{"formula": "iodine-doped 2H-MoTe2 (P63/mmc) at a doping concentration of 1.6×10²¹ cm⁻³ (6.25% of Te sites)", "case": "bulk, neutral dopants in a periodic supercell, pristine r2SCAN+rVV10 lattice constants, 3m site symmetry", "xc": "r2SCAN+rVV10", "remark": "not checked against measurements; another form is close in energy, and other methods may prefer it", "linear lattice strain per unit dopant concentration [Å^3]": 0.55, "calculated E_g(strained) − E_g(unstrained) for the dopant-induced lattice strain alone [eV]": 0.025}